Calculated properties

The reaction Si-H + NH3 → Si-NH2 + H2 of one molecule with one Si-H bond in hydrogenated amorphous silicon carbonitride (SiCN:H) with 21% H (modelled as Si46N32C26H28) (at one 1.49 Å bond picked as typical, with the attacked Si bonded to 1 H, 1 N and 2 C, and the leaving H to 1 Si) was studied in rev-vdW-DF2 on r²SCAN+rVV10 geometries (remark: not checked against measurements; the glass is a bond-switching model; other bonds change too; this glass's gap and easiest reactions may be those of defects), where its reactant complex energy with respect to the isolated molecule and the empty glass equals 0.38 eV. Within r²SCAN+rVV10, the reaction Si-N + H2 → Si-H + H-N of one molecule with one Si-N bond in amorphous SiBCN (hydrogen content 8 at.%, cell composition Si28B24N54C8H10) (one typical site with d(Si–N) = 1.74 Å, CN(attacked Si) = 4 N, CN(leaving N) = 1 B + 2 Si, angles at N = 116° and 121° to this bond) (remark: not checked against measurements; the glass is a bond-switching model; other bonds change too; this glass's gap and easiest reactions may be those of defects) is found to have a reactant complex energy with respect to the isolated molecule and the empty glass of 0.44 eV.